{"formula": "amorphous multicomponent oxide with In, Ga and Zn cations in a mole ratio of 1:4:1", "case": "O atom (bonded to 2 Ga and 1 Zn; 3.60 Å from the defect) at interstitial H (charge -1; as a hydroxyl; nearest metals Ga at 2.4 Å, In at 2.7 Å, Ga at 3.0 Å, Ga at 3.3 Å and Ga at 3.4 Å)", "xc": "HSE06 on r2SCAN geometries", "remark": "such values missed their lab check; a learned potential made the glass; metals trap two of the electrons, and in HSE06 such forms are almost never as stable as charge +1; includes a lasting rearrangement of the glass", "¹⁷O QCC (C_Q) [MHz]": 3.42}